First-principles data

| Crystal | Space group | Case | Functional | Softest optical mode frequency at q = 0 (negative if unstable) [cm⁻¹] |
|---|---|---|---|---|
| Zr2BiSb | R3m | -1.5% uniaxial strain along [0001] | r2SCAN | 106.6 |
| beta-molybdenum digermanide | I4/mmm | uniaxially strained by -2.4% along [100] | PBEsol | 195.4 |
| BiCu2Hg | Pmmn | - | PET-OMat-S (machine-learned potential) | 13.32 |
| WZrS3Te | P3m1 | - | vdW-DF2 | 14.92 |